DFT results

[HSE06] N5 O1 Ta6 in I4/mmm: electronic density of states near the Fermi level (within about 0.4 eV) = 0.394 states/eV per atom
[TASK] Se5 Sn4 Te3 Zn4 in Cmm2: electronic density of states near the Fermi level (within about 0.4 eV) = 0.068 states/eV per atom
[r2SCAN] NaPb2Fe2N3 (sodium lead iron nitride) in C2/c: electronic density of states near the Fermi level (within about 0.4 eV) = 0.443 states/eV per atom
[mTASK] Ag2CuAsS4 in Ama2: electronic density of states near the Fermi level (within about 0.4 eV) = 0.492 states/eV per atom
[rMS-RPBEl] Pt2 S3 Te1 in Pm: electronic density of states near the Fermi level (within about 0.4 eV) = 0.159 states/eV per atom
[MS0] intermetallic VCo3 in P63/mmc, (0001) biaxial strain, ε = +3%: electronic density of states near the Fermi level (within about 0.4 eV) = 0.667 states/eV per atom
[SCAN+rVV10] WO2 (tungsten dioxide) in Pbcn, lattice parameters set to SnO2 values: electronic density of states near the Fermi level (within about 0.4 eV) = 0.361 states/eV per atom
[HSE06+D3(BJ)] S7 Te1 W3 Zr1 in P3m1, +1.6% biaxial strain in (0001), no Poisson relaxation: electronic density of states near the Fermi level (within about 0.4 eV) = 0.122 states/eV per atom
[PBEsol] Ti4Ru2NiAl9 in P4mm, +1% uniaxial strain along [001]: electronic density of states near the Fermi level (within about 0.4 eV) = 0.692 states/eV per atom, ΔE vs. the undeformed cell = 0.361 meV/atom, axial stress under uniaxial loading (tensile positive) = 1.030 GPa
[r2SCAN] Ge3 Si5 W4 in Cm, +3.6% biaxial strain in (010), no Poisson relaxation: electronic density of states near the Fermi level (within about 0.4 eV) = 0.176 states/eV per atom, ΔE vs. the undeformed cell = 57.30 meV/atom, avg. in-plane stress (+ = tension) = 16.57 GPa
[HISS] TaW3S4Se4 in Imm2, -2.4% biaxial strain in the (010) plane, other dimensions held: electronic density of states near the Fermi level (within about 0.4 eV) = 0.229 states/eV per atom
[SCAN] W5TiN6 (tungsten titanium nitride) in P3m1: electronic density of states near the Fermi level (within about 0.4 eV) = 0.555 states/eV per atom